First-principles data

1. NbMo2ReS8 (P3m1): PBE+D3(BJ) magnetic moment 0.0 μ_B/atom
2. NiTiO2Br2, two-dimensional structure: RPBE magnetic moment 0.3 μ_B/atom
3. Fe2AsO5 (C2/c): PBE+U magnetic moment 0.0 μ_B/atom
4. FePdNi2 (R3m), -3% uniaxial strain along [0001]: AM05 magnetic moment 1.1 μ_B/atom
5. sidorenkite (Na3MnCPO7), uniaxial [010] strain of +1.6%: LDA magnetic moment 0.4 μ_B/atom
6. Ca2TiCrO6 (P4/mmm): LDA magnetic moment 0.2 μ_B/atom
7. Sr3CoC7 (Cmcm): GGA-PBE magnetic moment 0.1 μ_B/atom
8. RuCo4Ni2 (Cm): GGA-PBEsol magnetic moment 1.0 μ_B/atom
9. BaMn3SnO9 (P-6c2): PBE+U magnetic moment 0.6 μ_B/atom
10. KNaNiF4 (Fmm2), -1% (001) biaxial strain: GGA-PBE magnetic moment 0.0 μ_B/atom
11. magnetite (Fe3O4) (Fd-3m), at 4 GPa: GGA-PBEsol magnetic moment 0.6 μ_B/atom [expt.: Fe3O4 (magnetite, Fd-3m) at ambient pressure: saturation moment per atom = 0.583 μB (saturation moment per formula unit)]
12. HfMo2VO8 (P-4m2): LAK magnetic moment 0.1 μ_B/atom
13. Cr3Ta3C4 (P-3m1), at p = 5 GPa: r2SCAN+rVV10 magnetic moment 0.6 μ_B/atom
14. alpha-elemental iron: WC magnetic moment 2.1 μ_B/atom [expt.: saturation moment per atom = 2.2 μB (bcc)]
15. L21 TiCo2Sn: optB88-vdW magnetic moment 0.5 μ_B/atom [expt.: saturation moment per atom = 0.49 μB (full Heusler)]
16. NaCrV2O7 (P2/c): PBE+U magnetic moment 0.3 μ_B/atom
17. BaCr2Sb2S (P4/mmm), lattice parameters set to BaTi2Sb2S values: GGA-PBE magnetic moment 1.2 μ_B/atom
18. MgFeCr4O8 (Imm2), -0.75% uniaxial strain along [100]: GGA-PBE magnetic moment 0.3 μ_B/atom
19. CrFePtPd (Pmm2), [001], [010] shear strain component = +1.12%: GGA-PBEsol magnetic moment 0.0 μ_B/atom
20. Hf2Ru3N5 (I4/mmm): GGA-PBEsol magnetic moment 0.2 μ_B/atom
21. Mg7MnAs4 (P-42m), at p = 3 GPa: LDA (remark: doubtful) magnetic moment 0.2 μ_B/atom
22. CeHgSn (P63mc): r²SCAN magnetic moment 0.5 μ_B/atom
23. CrTiHfN3 (I4mm): BLYP magnetic moment 0.4 μ_B/atom
24. manganese dichloride (C2/m), -1% (001) biaxial strain: GGA-PBEsol magnetic moment 0.0 μ_B/atom
25. Y12Fe6Pb (Im-3): GGA-PBE magnetic moment 0.3 μ_B/atom
26. B2 ErZn (Pm-3m): GGA-PBEsol magnetic moment 1.2 μ_B/atom
27. BaMnInF7 (C2/c): r²SCAN magnetic moment 0.5 μ_B/atom
28. FeCo4Ni3 (P-4m2): GGA-PBEsol (remark: doubtful) magnetic moment 0.9 μ_B/atom
29. SrCa2Mn2O6 (I4/mmm): r²SCAN magnetic moment 0.0 μ_B/atom
30. MnPtAgAl (F-43m): GGA-PBEsol magnetic moment 1.0 μ_B/atom
31. MnZnCl4 (Cmmm): GGA-PBE magnetic moment 0.8 μ_B/atom
32. Mg3Mn3CoO8 (C2/m): PBE+U magnetic moment 0.3 μ_B/atom